DFT results

AlNiFe2C (P4/mmm)
functional: PET-OMat-S (machine-learned potential)
lowest zone-center optical phonon frequency (negative if imaginary): 130.7 1/cm

C4H10Se (P2_1)
functional: r2SCAN+D3(BJ)
lowest zone-center optical phonon frequency (negative if imaginary): 32.75 1/cm

Ir8Ga (I4/mmm)
functional: MACE-MPA-0 (machine-learned potential)
lowest zone-center optical phonon frequency (negative if imaginary): 90.40 1/cm

C3H6NSb (C2/c)
functional: rVV10
lowest zone-center optical phonon frequency (negative if imaginary): 23.85 1/cm